Computed values

r²SCAN gives a V_O–F pair near the SiO2/GaN heterointerface on the polar faces (amorphous SiO2 on GaN(0001) (Ga face), interface no. 1, 1.2 Å from the interface into the SiO2) (remark: one site in one model; one charge is only metastable; the same calculation in HSE06 missed its lab check) a transition level above valence band of GaN (+1/0) of 2.39 eV.